Calculated properties

PBEsol+SOC gives CN$_{2}$TiW$_{2}$ in P3m1 a density of states N(E) averaged over approximately E$_{F}$ ± 0.2 eV of 0.393 states/eV per atom.

PET-OMat-S (machine-learned potential) predicts that As$_{2}$GaIn$_{4}$P$_{3}$ in R3m has a softest optical mode frequency at q = 0 (negative if unstable) of 34.70 cm^-1, a mean phonon thermal conductivity κ$_{ph}$ at a temperature of 300 K of 15.16 W m-1 K-1, a lattice thermal conductivity κ$_{⊥}$ (normal to c) at room temperature of 16.98 W m-1 K-1, a c-axis phonon thermal conductivity κ$_{ph}$ at room temperature of 11.54 W m-1 K-1 and a mean phonon thermal conductivity κ$_{ph}$ at room temperature, excluding phonon-isotope scattering of 15.22 W m-1 K-1.